Task: estimate the LDA result for Cd3SnSe4 in I-42m (-1% uniaxial strain along [100]).
Answer: average volume per atom 29 Å3/atom

Q: What does SCAN+rVV10 give for Ba2RuRhGe2 in P-4m2 (+1% uniaxial strain along [100])?
A: The average volume per atom is 26 Å3/atom.

Task: estimate the N12 result for Nb2VWAl2 in C2/m, #12.
Answer: average volume per atom 16 Å3/atom

Task: estimate the r2SCAN result for Hg2Sn2Bi3As in C2, #5.
Answer: average volume per atom 35 Å3/atom

Q: What does MACE-MPA-0 (machine-learned potential) give for TiZrMo2Si2 in I4mm, #107?
A: The average volume per atom is 16 Å3/atom.

Q: What does r2SCAN+D3(BJ) give for CsNbF3 in Pm-3m?
A: The average volume per atom is 17 Å3/atom.

Task: estimate the rSCAN result for TaNb2B6 in R-3m, #166.
Answer: average volume per atom 9 Å3/atom

Task: estimate the PBEsol+D3(BJ) result for Ca2N2Se in C2/c.
Answer: average volume per atom 17 Å3/atom